amorphous HfO<sub>2</sub> with 6.7 OH/nm², reaction C2F3O2* + H2O → CF3COOH + OH* at a full inhibitor layer of CF3COOH (bound by CF3COOH + OH* → C2O2F3* + H2O; 4.2 per nm²), lateral cell area: 1.19 nm² / r2SCAN+rVV10 (remark: this method missed its lab check on layers' densities and losses; a higher saddle may lie on the way; one patch of a glass that a learned potential made) / barrier height measured from the adsorbed state 1.60 eV / apparent activation energy relative to the separated reactants 0.33 eV
bare TiN(100), reaction [C4H9S]* + AlHMe2 → Me* + [C4H9S]AlHMe (AlHMe2 = hydridodimethylaluminium) at a full inhibitor layer of butanethiol (bound by BuSH → C4H9S* + ½ H2; 5.6 per nm²), 1.78 nm² cell, gas at 10 Pa / transition-state theory on r2SCAN+rVV10 (remark: not checked against measurements; from a constrained structure, not a true saddle; in the adsorbed product the ligand only bridges to the surface; its electronic state is in doubt; other bonds change too; the reference layer relaxed to a lower form; the top may be a constrained point on the way into the layer; with estimated vibrations) / log10 of the net rate per site in s⁻¹ at 150 °C, ignoring competing reactions -11.1 / log10 of the net rate per site in s⁻¹ at 250 °C, ignoring competing reactions -8.9 / log10 of the net rate per site in s⁻¹ at 350 °C, ignoring competing reactions -7.4
clean ruthenium (0001) surface, Si(NCO)4 adsorbed on a full inhibitor layer of (dimethylamino)trimethylsilane (bound by SiMe3(NMe2) → SiC5H14N* + ½ H2; 1.9 per nm²), less one molecule per cell,, lateral cell area: 1.57 nm² / transition-state theory on r2SCAN+rVV10 (remark: not checked against measurements; with estimated vibrations) / Arrhenius activation energy for molecular desorption (250 °C) 3.74 eV / log10(ν<sub>des</sub> / s⁻¹) for desorption of the intact molecule at 250 °C 22.9 / decadic logarithm of the molecular desorption rate constant in s⁻¹ at 150 °C -21.7 / decadic logarithm of the molecular desorption rate constant in s⁻¹ at 250 °C -13.2 / decadic logarithm of the molecular desorption rate constant in s⁻¹ at 350 °C -7.4
amorphous SiO2 with 4.1 OH per nm², bis(ethylcyclopentadienyl)ruthenium adsorbed on a full inhibitor layer of (tert-butyl)(dimethylamino)dimethylsilane (bound by SiMe2(tBu)(NMe2) + H* → SiC6H15* + C2H7N; 2.1 per nm²), 1.45 nm² cell / HSE06-D3(BJ)//r2SCAN+rVV10 (remark: not checked against measurements; one patch of a glass that a learned potential made; the slab has a lower form) / molecular adsorption energy (negative if bound) -0.89 eV
clean tungsten (110) surface, TaCl5 adsorbed on a full inhibitor layer of butanethiol (bound by BuSH → C4H9S* + ½ H2; 6.1 per nm²), less one molecule per cell,, lateral cell area: 1.48 nm² / r2SCAN+rVV10 (remark: it binds more strongly between the inhibitors; the adsorbed precursor is ionized, so this holds only at about one per cell; the reference layer relaxed to a lower form) / minimum Cl(molecule)–H(inhibitor) distance 2.84 Å / height of the precursor's Ta relative to the undisturbed layer's topmost non-H atom 1.8 Å / adsorbate net charge from Bader analysis -0.46 e
clean copper (111) surface, H2 adsorbed on a full inhibitor layer of 1,3-dimethylimidazol-2-ylidene (bound by IMe → C5H7N2* + ½ H2; 3.4 per nm²), supercell area 1.48 nm², p<sub>gas</sub> = 10 Pa / transition-state theory on optB88-vdW//r2SCAN+rVV10 (remark: r2SCAN+rVV10 missed its lab check on layers' densities and losses) / common logarithm of the fraction of sites occupied by the intact molecule at equilibrium at 250 °C, disregarding reactions -7.1